Simulation summary

boron-doped wurtzite AlN (16.7% of cation sites) with dopants filling consecutive basal planes in turn, σ = 0, Al40B8N48 supercell | DFT-r2SCAN (remark: the same calculation in r2SCAN+rVV10 missed its lab check) | electromechanical coupling factor kt² 6.8 %
La-substituted wurtzite AlN (33.3% cation-site substitution), (0001) layer biaxially strained by -1%, one Al32La16N48 quasirandom cell, no configurational averaging | r²SCAN+rVV10 (remark: this method missed its lab check) | electromechanical coupling factor kt² 2.5 %
Sc-substituted wurtzite GaN (50% cation-site substitution), (0001) layer biaxially strained by -2%, one Ga24Sc24N48 quasirandom cell, no configurational averaging | DFT (LDA) (remark: not checked against measurements) | electromechanical coupling factor kt² 14.3 %
Zn and Si co-doped wurtzite AlN (12.5% and 12.5% of cation sites, respectively), zero pressure, one Al36Zn6Si6N48 SQS | DFT-HSE06 (remark: the same calculation in r2SCAN+rVV10 missed its lab check) | electromechanical coupling factor kt² 4.9 %
hexagonal wurtzite Al0.67Sc0.33N with 4.17% anion-site P doping, zero pressure, one Al32Sc16P2N46 SQS | DFT-PBEsol (remark: the same calculation in r2SCAN+rVV10 missed its lab check) | electromechanical coupling factor kt² 16.1 %
Zn and Ge co-doped wurtzite GaN (4.17% and 4.17% of cation sites, respectively), zero pressure, one Ga44Zn2Ge2N48 SQS | DFT-PBEsol (remark: not checked against measurements) | electromechanical coupling factor kt² 1.4 %
Na-substituted wurtzite ZnO, 4.17% on cation sites, with 2.08% of O sites vacant to compensate, zero pressure, one Zn46Na2O47 SQS | DFT-HSE06 (remark: not checked against measurements) | electromechanical coupling factor kt² 7.9 %
Sc-substituted wurtzite AlN (16.7% cation-site substitution), (0001) layer biaxially strained by 0%, one Al40Sc8N48 quasirandom cell, no configurational averaging | DFT-PBEsol (remark: the same calculation in r2SCAN+rVV10 missed its lab check) | electromechanical coupling factor kt² 13.9 %
wurtzite ZnO with Li on 4.17% of the cation sites and Ga on 4.17% of the cation sites, stress-free, one quasi-random Zn44Li2Ga2O48 cell | DFT-PBEsol (remark: not checked against measurements) | electromechanical coupling factor kt² 7.2 %
Mg and Si co-doped wurtzite AlN (8.33% and 8.33% of cation sites, respectively), (0001) layer biaxially strained by -1%, one Al40Mg4Si4N48 quasirandom cell, no configurational averaging | DFT (LDA) (remark: the same calculation in r2SCAN+rVV10 missed its lab check) | electromechanical coupling factor kt² 6.1 %
wurtzite Zn0.67Mg0.33O with Ti on 2.08% of the cation sites and compensating vacancies on 2.08% of the cation sites, stress-free, one quasi-random Zn30Mg16TiO48 cell | DFT-r2SCAN (remark: not checked against measurements) | electromechanical coupling factor kt² 13.0 %
Zn and Nb co-doped wurtzite GaN (4.17% and 2.08% of cation sites, respectively), zero pressure, one Ga45Zn2NbN48 SQS | DFT (LDA) (remark: not checked against measurements) | electromechanical coupling factor kt² 1.8 %
Lu-substituted wurtzite GaN (33.3% cation-site substitution), (0001) layer biaxially strained by +3%, one Ga32Lu16N48 quasirandom cell, no configurational averaging | r²SCAN+rVV10 (remark: not checked against measurements) | electromechanical coupling factor kt² 19.8 %
Ca and Ti co-doped wurtzite AlN (25% and 25% of cation sites, respectively), zero pressure, one Al24Ca12Ti12N48 SQS | DFT-r2SCAN (remark: the same calculation in r2SCAN+rVV10 missed its lab check) | electromechanical coupling factor kt² 11.3 %
Sc-substituted wurtzite GaN (33.3% cation-site substitution), zero pressure, one Ga32Sc16N48 SQS | DFT-r2SCAN (remark: not checked against measurements) | electromechanical coupling factor kt² 8.9 %
B-substituted wurtzite AlN (8.33% cation-site substitution), (0001) layer biaxially strained by +1%, one Al44B4N48 quasirandom cell, no configurational averaging | DFT (LDA) (remark: the same calculation in r2SCAN+rVV10 missed its lab check) | electromechanical coupling factor kt² 9.4 %